Computed values

DFT-HSE06 gives Al3PNSb (space group P3m1) a minimum optical phonon frequency ω_min at the Γ point (imaginary modes negative) of 32.61 cm⁻¹.

DFT-PBEsol gives Zn5Se4Te (space group R3m) a minimum optical phonon frequency ω_min at the Γ point (imaginary modes negative) of 33.26 cm⁻¹.